| crystal | space group | case | theory | result | observed |
|---|---|---|---|---|---|
| hexagonal As2O7Th | P6_3/mmc | - | PBE | ρ_calc 3.66 g/cm^3; cohesive energy 5.41 eV atom⁻¹ | As2O7Th (α, cubic, Pa-3): density 4.47 g/cm³ (X-ray density, X-ray diffraction) |
| Rb5CuP2 | R-3m | - | r2SCAN+rVV10 | ρ_calc 3.61 g/cm^3; cohesive energy 2.28 eV atom⁻¹ | - |
| rhombohedral barium acetylide | R-3m | spin-restricted | HSE06 | computed band-gap energy 3.8 eV | - |
| colquiriite-type CrF6LiSr | - | element: Cr | PBEsol+U+V | average linear-response Hubbard U 5.74 eV; average intersite interaction V with the ligands from linear-response theory 2.13 eV; PBEsol+U+V d-orbital weight at the VBM 55 % | - |